First-principles data

polar orthorhombic (Pca21) HfO2, (101) film at -2% biaxial strain, lowest unconstrained path found for polarization reversal in 32 formula units
functional: HSE06 on r2SCAN+rVV10 geometries
remark: not checked against measurements; the saddle is unconfirmed; its saddle is one of uniform reversal
transition-state energy for polarization switching, relative to the initial polar state: 16.2 meV per formula unit

polar Pca2₁ phase of HfO<sub>2</sub> with 3.12 cat.% Ba and compensating vacancies on 1.56% of O sites, (111) film, in-plane biaxial strain -1%, a single quasi-random Hf<sub>31</sub>BaO<sub>63</sub> configuration, best (lowest) unconstrained path found for reversing P in 32 f.u.
functional: HSE06 on r2SCAN+rVV10 geometries
remark: not checked against measurements
transition-state energy for polarization switching, relative to the initial polar state: 37.2 meV per formula unit

Mg-doped wurtzite ZnO with Mg on 16.7% of cation sites, uniform switching path through layered-hexagonal, (0001) film, ε<sub>biax</sub> = +1%, one quasirandom Zn<sub>40</sub>Mg<sub>8</sub>O<sub>48</sub> cell
functional: DFT-r2SCAN
remark: not checked against measurements
transition-state energy for polarization switching, relative to the initial polar state: 175.5 meV per formula unit
energy of the polarization-reversed state with respect to the starting state, for a fixed dopant arrangement: -0.1 meV per formula unit

AlN (wurtzite), Hf content 6.25% of cation sites, compensating cation vacancies 2.08% of cation sites, zero stress, single Al<sub>44</sub>Hf<sub>3</sub>N<sub>48</sub> SQS, lowest-energy unconstrained switching path found, 48 f.u. reversed
functional: DFT-r2SCAN
remark: not checked against measurements
transition-state energy for polarization switching, relative to the initial polar state: 76.8 meV per formula unit

polar orthorhombic (Pca21) ZrO2 with Gd on 6.25% of the cation sites, Ce on 3.12% of the cation sites and compensating vacancies on 1.56% of the O sites, stress-free, one quasi-random Zr29Gd2CeO63 cell, uniform polarization reversal through the tetragonal structure
functional: HSE06 on r2SCAN+rVV10 geometries
remark: not checked against measurements
transition-state energy for polarization switching, relative to the initial polar state: 29.8 meV per formula unit

charge-compensated W-doped polar orthorhombic Hf<sub>0.5</sub>Zr<sub>0.5</sub>O<sub>2</sub> (Pca2_1) with W on 12.5% and vacancies on 6.25% of the cation sites, zero stress, single Zr<sub>14</sub>Hf<sub>12</sub>W<sub>4</sub>O<sub>64</sub> SQS, lowest-energy unconstrained switching path found, 32 f.u. reversed
functional: HSE06 on r2SCAN+rVV10 geometries
remark: not checked against measurements; the polar phase is strongly distorted
transition-state energy for polarization switching, relative to the initial polar state: 57.6 meV per formula unit

Pca2₁ HfO<sub>2</sub> with 6.25% Ce on the cation sites, film orientation (001), biaxial strain -3%, one Hf<sub>30</sub>Ce<sub>2</sub>O<sub>64</sub> SQS, switching path: uniform, via Pbcm, oxygen through the cation planes
functional: HSE06 on r2SCAN+rVV10 geometries
remark: not checked against measurements
transition-state energy for polarization switching, relative to the initial polar state: 135.3 meV per formula unit

wurtzite GaN with 8.33% of the anions replaced by As, no applied stress, Ga<sub>48</sub>N<sub>44</sub>As<sub>4</sub> supercell, polarization reversed uniformly by way of the layered hexagonal phase
functional: r2SCAN+rVV10
remark: not checked against measurements
transition-state energy for polarization switching, relative to the initial polar state: 534.9 meV per formula unit
energy of the polarization-reversed state with respect to the starting state, for a fixed dopant arrangement: 0.0 meV per formula unit
c-axis spontaneous polarization, half the polarization change on switching: 127.9 μC/cm2

polar orthorhombic (Pca21) Hf0.5Zr0.5O2 with Sc on 6.25% of the cation sites and compensating vacancies on 1.56% of the O sites, (111) film at +1% biaxial strain, one quasi-random Hf15Zr15Sc2O63 cell, uniform polarization reversal through the tetragonal structure
functional: r2SCAN+rVV10
remark: not checked against measurements
transition-state energy for polarization switching, relative to the initial polar state: 44.9 meV per formula unit
energy of the polarization-reversed state with respect to the starting state, for a fixed dopant arrangement: 6.7 meV per formula unit
c-axis spontaneous polarization, half the polarization change on switching: 47.8 μC/cm2
spontaneous polarization in the film thickness direction: 27.5 μC/cm2

polar Pca2₁ phase of ZrO<sub>2</sub> with 3.12 cat.% Sr and compensating vacancies on 1.56% of O sites, (111) film, in-plane biaxial strain +2%, a single quasi-random Zr<sub>31</sub>SrO<sub>63</sub> configuration, best (lowest) unconstrained path found for reversing P in 32 f.u.
functional: r2SCAN+rVV10
remark: not checked against measurements
transition-state energy for polarization switching, relative to the initial polar state: 25.6 meV per formula unit

Pca2₁ Hf<sub>0.5</sub>Zr<sub>0.5</sub>O<sub>2</sub> with 6.25% Ti on the cation sites, film orientation (001), biaxial strain 0%, one Hf<sub>15</sub>Zr<sub>15</sub>Ti<sub>2</sub>O<sub>64</sub> SQS, switching path: uniform, via Pbcm, oxygen through the cation planes
functional: HSE06 on r2SCAN+rVV10 geometries
remark: not checked against measurements
transition-state energy for polarization switching, relative to the initial polar state: 169.0 meV per formula unit

wurtzite GaN with Dy on 33.3% of the cation sites, stress-free, one quasi-random Ga32Dy16N48 cell, uniform polarization reversal through the layered hexagonal structure
functional: HSE06 on r2SCAN+rVV10 geometries
remark: not checked against measurements
transition-state energy for polarization switching, relative to the initial polar state: 268.0 meV per formula unit

Si-doped polar orthorhombic (Pca2_1) HfO<sub>2</sub> with Si on 3.12% of the cation sites and uncompensated vacancies on 1.56% of the O sites, unstressed, one Hf<sub>31</sub>SiO<sub>63</sub> SQS, uniform polarization inversion, SA-type oxygen displacement across the cation planes, Pbcm structure on the path
functional: DFT (LDA)
remark: not checked against measurements
transition-state energy for polarization switching, relative to the initial polar state: 165.3 meV per formula unit
energy of the polarization-reversed state with respect to the starting state, for a fixed dopant arrangement: 10.1 meV per formula unit
c-axis spontaneous polarization, half the polarization change on switching: 72.2 μC/cm2

wurtzite AlN with O on 6.25% of the anion sites and compensating vacancies on 2.08% of the cation sites, stress-free, Al47N45O3 cell, uniform polarization reversal through the layered hexagonal structure
functional: DFT (LDA)
remark: not checked against measurements
transition-state energy for polarization switching, relative to the initial polar state: 175.4 meV per formula unit
energy of the polarization-reversed state with respect to the starting state, for a fixed dopant arrangement: 0.0 meV per formula unit

o-ZrO<sub>2</sub> (Pca21) with 6.25 cation % Sr filled layer by layer into adjacent cation planes stacked along [001] and compensating vacancies at 3.12% of the O positions, Zr<sub>30</sub>Sr<sub>2</sub>O<sub>62</sub> cell, zero applied stress, homogeneous P reversal with polar → spacer and spacer → polar layer transformation
functional: DFT (LDA)
remark: not checked against measurements
transition-state energy for polarization switching, relative to the initial polar state: 66.4 meV per formula unit
energy of the polarization-reversed state with respect to the starting state, for a fixed dopant arrangement: 55.5 meV per formula unit
c-axis spontaneous polarization, half the polarization change on switching: 46.5 μC/cm2

Hf<sub>0.5</sub>Zr<sub>0.5</sub>O<sub>2</sub> in the polar orthorhombic Pca2_1 structure with Gd replacing 6.25% and Ga replacing 6.25% of the cations, charge-balanced by vacancies on 3.12% of the O sites, zero stress, single Hf<sub>14</sub>Zr<sub>14</sub>Gd<sub>2</sub>Ga<sub>2</sub>O<sub>62</sub> SQS, lowest-energy unconstrained switching path found, 32 f.u. reversed
functional: DFT (LDA)
remark: not checked against measurements; may be too low
transition-state energy for polarization switching, relative to the initial polar state: 58.8 meV per formula unit

magnesium- and tantalum-codoped wurtzite AlN, with 25% and 12.5% of cation sites occupied, respectively, uniform switching path through layered-hexagonal, (0001) film, ε<sub>biax</sub> = +1%, one quasirandom Al<sub>30</sub>Mg<sub>12</sub>Ta<sub>6</sub>N<sub>48</sub> cell
functional: r2SCAN+rVV10
remark: not checked against measurements
transition-state energy for polarization switching, relative to the initial polar state: 161.3 meV per formula unit
energy of the polarization-reversed state with respect to the starting state, for a fixed dopant arrangement: -0.6 meV per formula unit
c-axis spontaneous polarization, half the polarization change on switching: 116.5 μC/cm2

polar orthorhombic (Pca21) ZrO2 with Mg on 3.12% of the cation sites and compensating vacancies on 1.56% of the O sites, (001) film at -1% biaxial strain, one quasi-random Zr31MgO63 cell, uniform polarization reversal with oxygen crossing the cation planes, through Pbcm
functional: DFT (LDA)
remark: not checked against measurements
transition-state energy for polarization switching, relative to the initial polar state: 129.6 meV per formula unit
energy of the polarization-reversed state with respect to the starting state, for a fixed dopant arrangement: 0.0 meV per formula unit
c-axis spontaneous polarization, half the polarization change on switching: 65.4 μC/cm2

polar Pca2₁ phase of ZrO<sub>2</sub> with 6.25 cat.% Y and compensating vacancies on 1.56% of O sites, uniform switching through the tetragonal structure, (001) film, ε<sub>biax</sub> = 0%, one quasirandom Zr<sub>30</sub>Y<sub>2</sub>O<sub>63</sub> cell
functional: DFT-PBEsol
remark: not checked against measurements
transition-state energy for polarization switching, relative to the initial polar state: 31.4 meV per formula unit
energy of the polarization-reversed state with respect to the starting state, for a fixed dopant arrangement: 13.1 meV per formula unit
c-axis spontaneous polarization, half the polarization change on switching: 48.8 μC/cm2

Lu-doped wurtzite AlN with Lu on 16.7% of cation sites, (0001) film, in-plane biaxial strain +2%, a single quasi-random Al<sub>40</sub>Lu<sub>8</sub>N<sub>48</sub> configuration, best (lowest) unconstrained path found for reversing P in 48 f.u.
functional: r2SCAN+rVV10
remark: not checked against measurements
transition-state energy for polarization switching, relative to the initial polar state: 67.0 meV per formula unit

polar orthorhombic (Pca21) ZrO2 with Lu on 12.5% of the cation sites and compensating vacancies on 3.12% of the O sites, stress-free, one quasi-random Zr28Lu4O62 cell, lowest unconstrained path found for polarization reversal in 32 formula units
functional: DFT (LDA)
remark: not checked against measurements
transition-state energy for polarization switching, relative to the initial polar state: 2.6 meV per formula unit

wurtzite GaN with Y on 41.7% of the cation sites, stress-free, one quasi-random Ga28Y20N48 cell, uniform polarization reversal through the layered hexagonal structure
functional: r2SCAN+rVV10
remark: not checked against measurements
transition-state energy for polarization switching, relative to the initial polar state: 179.5 meV per formula unit
energy of the polarization-reversed state with respect to the starting state, for a fixed dopant arrangement: -9.3 meV per formula unit

HfO<sub>2</sub>:(Sc,Nb) in the polar Pca2₁ phase, on 6.25% and 6.25% of cation sites respectively, mechanically free, single SQS configuration Hf<sub>28</sub>Sc<sub>2</sub>Nb<sub>2</sub>O<sub>64</sub>, uniform polarization flip, spacer layers turn polar and polar layers turn into spacers
functional: HSE06 on r2SCAN+rVV10 geometries
remark: not checked against measurements; may be too low, as this method's own top may lie elsewhere; another path to the same state is lower
transition-state energy for polarization switching, relative to the initial polar state: 40.1 meV per formula unit

wurtzite Al0.75Sc0.25N with In on 16.7% of the cation sites, stress-free, one quasi-random Al28Sc12In8N48 cell, lowest unconstrained path found for polarization reversal in 48 formula units
functional: DFT-PBEsol
remark: not checked against measurements
transition-state energy for polarization switching, relative to the initial polar state: 72.9 meV per formula unit

ZrO<sub>2</sub>:(In,Nb) in the polar Pca2₁ phase, on 3.12% and 3.12% of cation sites respectively, mechanically free, single SQS configuration Zr<sub>30</sub>InNbO<sub>64</sub>, uniform polarization flip, spacer layers turn polar and polar layers turn into spacers
functional: DFT-PBEsol
remark: not checked against measurements; another path to the same state is lower
transition-state energy for polarization switching, relative to the initial polar state: 96.0 meV per formula unit

magnesium- and hafnium-codoped wurtzite GaN, with 8.33% and 8.33% of cation sites occupied, respectively, zero stress, single Ga<sub>40</sub>Mg<sub>4</sub>Hf<sub>4</sub>N<sub>48</sub> SQS, lowest-energy unconstrained switching path found, 48 f.u. reversed
functional: r2SCAN+rVV10
remark: not checked against measurements
transition-state energy for polarization switching, relative to the initial polar state: 102.7 meV per formula unit

HfO<sub>2</sub> in the polar orthorhombic Pca2_1 structure with Y replacing 6.25% and Ti replacing 3.12% of the cations, charge-balanced by vacancies on 1.56% of the O sites, mechanically free, single SQS configuration Hf<sub>29</sub>Y<sub>2</sub>TiO<sub>63</sub>, uniform polarization flip, spacer layers turn polar and polar layers turn into spacers
functional: r2SCAN+rVV10
remark: not checked against measurements; another path to the same state is lower
transition-state energy for polarization switching, relative to the initial polar state: 89.3 meV per formula unit

HfO<sub>2</sub>:(In,Ta) in the polar Pca2₁ phase, on 3.12% and 3.12% of cation sites respectively, zero pressure, single Hf<sub>30</sub>InTaO<sub>64</sub> SQS realization, uniform (no nucleation or domain walls) switching through the tetragonal phase
functional: DFT-PBEsol
remark: not checked against measurements
transition-state energy for polarization switching, relative to the initial polar state: 77.6 meV per formula unit
energy of the polarization-reversed state with respect to the starting state, for a fixed dopant arrangement: -0.6 meV per formula unit
c-axis spontaneous polarization, half the polarization change on switching: 54.2 μC/cm2

Sc-doped wurtzite AlN with Sc on 27.1% of cation sites, (0001) film, in-plane biaxial strain 0%, a single quasi-random Al<sub>35</sub>Sc<sub>13</sub>N<sub>48</sub> configuration, best (lowest) unconstrained path found for reversing P in 48 f.u.
functional: DFT-PBEsol
remark: not checked against measurements
transition-state energy for polarization switching, relative to the initial polar state: 71.8 meV per formula unit

polar Pca2₁ phase of HfO<sub>2</sub> with 12.5 cat.% Er and compensating vacancies on 3.12% of O sites, unstressed, one Hf<sub>28</sub>Er<sub>4</sub>O<sub>62</sub> SQS, uniform polarization inversion, SA-type oxygen displacement across the cation planes, Pbcm structure on the path
functional: DFT (LDA)
remark: not checked against measurements
transition-state energy for polarization switching, relative to the initial polar state: 177.7 meV per formula unit
energy of the polarization-reversed state with respect to the starting state, for a fixed dopant arrangement: 19.2 meV per formula unit
c-axis spontaneous polarization, half the polarization change on switching: 70.7 μC/cm2

In-doped wurtzite AlN with In on 41.7% of cation sites, zero stress, single Al<sub>28</sub>In<sub>20</sub>N<sub>48</sub> SQS, lowest-energy unconstrained switching path found, 48 f.u. reversed
functional: DFT-PBEsol
remark: not checked against measurements
transition-state energy for polarization switching, relative to the initial polar state: 91.5 meV per formula unit

polar Pca2₁ phase of ZrO<sub>2</sub> with 6.25 cat.% Sc and compensating vacancies on 1.56% of O sites, film orientation (001), biaxial strain +1%, one Zr<sub>30</sub>Sc<sub>2</sub>O<sub>63</sub> SQS, switching path: uniform, via Pbcm, oxygen through the cation planes
functional: DFT (LDA)
remark: not checked against measurements
transition-state energy for polarization switching, relative to the initial polar state: 132.7 meV per formula unit
energy of the polarization-reversed state with respect to the starting state, for a fixed dopant arrangement: 1.5 meV per formula unit
c-axis spontaneous polarization, half the polarization change on switching: 66.6 μC/cm2